Computed values

* LaAu2Ge2 in I4/mmm, #139, Pd incorporated on the Au sublattice, on 1 of 10 sublattice sites: DFT-HSE06 electronic density of states near the Fermi level (within about 0.4 eV) 0.244 states/eV per atom
* Ag4ZnCdAl2Te8 in C2, #5: DFT-PBEsol electronic density of states near the Fermi level (within about 0.4 eV) 0.489 states/eV per atom, ΔH_mix relative to Ag2ZnAlTe4 (I-4) and Ag2CdAlTe4 (I-4) 1.276 meV per atom
* B20 NiSi in P213, #198, Cd incorporated on the Si sublattice, on 1 of 16 sublattice sites: HISS electronic density of states near the Fermi level (within about 0.4 eV) 0.206 states/eV per atom
* Hf6RuAl2 in P-62m, #189, neutral antisite Ru on the Hf sublattice (13-fold site), 27-atom simulation cell: LAK electronic density of states near the Fermi level (within about 0.4 eV) 0.789 states/eV per atom
* ScCoTiSi2 in C2/m, neutral Sc-on-Ti antisite, 30-atom cell: DFT (LDA) electronic density of states near the Fermi level (within about 0.4 eV) 0.674 states/eV per atom
* Pd3Ge in I4/mcm, #140, neutral Ge monovacancy, 32-atom simulation cell: DFT-r2SCAN electronic density of states near the Fermi level (within about 0.4 eV) 0.524 states/eV per atom
* Ti4NbC3N2 in R-3m, #166, neutral antisite C on the N sublattice, 40-atom simulation cell: DFT-r2SCAN electronic density of states near the Fermi level (within about 0.4 eV) 0.287 states/eV per atom
* Ca8Bi5S in I-4, #82, neutral Ca monovacancy (9-fold site), 28-atom simulation cell: DFT-r2SCAN electronic density of states near the Fermi level (within about 0.4 eV) 0.070 states/eV per atom
* HfPd2In in P4/mmm, #123, with +1.6% equibiaxial strain parallel to (001) in the ordered crystal's frame: LDA+SOC electronic density of states near the Fermi level (within about 0.4 eV) 0.550 states/eV per atom
* Hf2CSb in P63/mmc, #194: SCAN electronic density of states near the Fermi level (within about 0.4 eV) 0.410 states/eV per atom
* Ti4SnBiN2 in P-6m2, #187, neutral N monovacancy, 32-atom simulation cell: BLYP electronic density of states near the Fermi level (within about 0.4 eV) 0.710 states/eV per atom
* Ca2PtPdSn4 in Amm2, #38, neutral Pd monovacancy, 32-atom simulation cell: DFT-r2SCAN electronic density of states near the Fermi level (within about 0.4 eV) 0.339 states/eV per atom
* Co2FeAl in Fm-3m, Mn substituting for Co, 1 in 16: TM electronic density of states near the Fermi level (within about 0.4 eV) 0.394 states/eV per atom, electron spin polarization in an energy window around EF 3.76 %, net spin magnetisation per cell 43.08 Bohr magnetons, maximum local spin moment 2.998 Bohr magnetons
* Y4SiSeS2 in P2/m, #10, N incorporated on the S sublattice (site 1 of 2), 12.5% N substitution: DFT (LDA) electronic density of states near the Fermi level (within about 0.4 eV) 0.313 states/eV per atom
* HfRe3S4Te4 in R3m, #160, neutral Hf self-interstitial, 24-atom simulation cell: DFT-r2SCAN electronic density of states near the Fermi level (within about 0.4 eV) 0.342 states/eV per atom
* V4W3 in I4/mmm, neutral W vacancy (14-fold site), 35-atom cell: HISS electronic density of states near the Fermi level (within about 0.4 eV) 0.831 states/eV per atom
* PtTe in R-3m, Be substituting for Pt, 1 in 14: DFT-r2SCAN electronic density of states near the Fermi level (within about 0.4 eV) 0.442 states/eV per atom
* Ti6NO in R-3, #148: rMS-RPBEl electronic density of states near the Fermi level (within about 0.4 eV) 0.670 states/eV per atom
* Ta3V8Au in P3m1, #156, neutral Ta monovacancy (next to 1 Au, 3 Ta and 12 V), 36-atom simulation cell: OFR2 electronic density of states near the Fermi level (within about 0.4 eV) 1.084 states/eV per atom
* AgNiTe2 in R-3m, #166, Mg incorporated on the Ag sublattice, on 1 of 7 sublattice sites: SOGGA electronic density of states near the Fermi level (within about 0.4 eV) 0.545 states/eV per atom
* Mo2CrIr5 in Amm2, #38, neutral C interstitial, 32-atom simulation cell: MS0 electronic density of states near the Fermi level (within about 0.4 eV) 0.620 states/eV per atom
* Mg3Ru3Ga2B in P31m, #157, Pb incorporated on the Mg sublattice, on 1 of 9 sublattice sites: DFT-r2SCAN electronic density of states near the Fermi level (within about 0.4 eV) 0.375 states/eV per atom
* 4Hc-TaSe2, W incorporated on the Ta sublattice (site 1 of 2), on 1 of 12 sublattice sites: HSE06+D3(BJ) electronic density of states near the Fermi level (within about 0.4 eV) 0.528 states/eV per atom
* Y2Ru3Ni in R-3m, #166: DFT-r2SCAN electronic density of states near the Fermi level (within about 0.4 eV) 0.796 states/eV per atom
* Zn3CdGe2Pb2As8 in C2, #5: DFT-HSE06 electronic density of states near the Fermi level (within about 0.4 eV) 0.076 states/eV per atom
* AuSn2 in C2/c, #15, Al incorporated on the Sn sublattice, on 1 of 16 sublattice sites: DFT-HSE06 electronic density of states near the Fermi level (within about 0.4 eV) 0.365 states/eV per atom
* Pt3Ag5 in R-3m, #166: HSE12s electronic density of states near the Fermi level (within about 0.4 eV) 0.289 states/eV per atom
* InGaAlSb3 in Amm2, #38, Ge incorporated on the Al sublattice, on 1 of 4 sublattice sites: DFT-r2SCAN electronic density of states near the Fermi level (within about 0.4 eV) 0.338 states/eV per atom
* Nb5Mn in P4/mmm, #123, neutral Nb monovacancy (next to 4 Mn and 10 Nb), 24-atom simulation cell: DFT-r2SCAN electronic density of states near the Fermi level (within about 0.4 eV) 1.058 states/eV per atom
* AuAg4Al in Cmmm, #65: DFT-r2SCAN electronic density of states near the Fermi level (within about 0.4 eV) 0.284 states/eV per atom
* W3MoGe2Si6 in C2/m, Al substituting for Ge, 16.7% Al: DFT-r2SCAN electronic density of states near the Fermi level (within about 0.4 eV) 0.169 states/eV per atom
* TaW3S7Se in Cm, neutral W interstitial, 24-atom cell: GFN1-xTB (tight binding) (remark: doubtful: the average over energy may be far from the value at the Fermi level itself, and can even change the other way) electronic density of states near the Fermi level (within about 0.4 eV) 0.256 states/eV per atom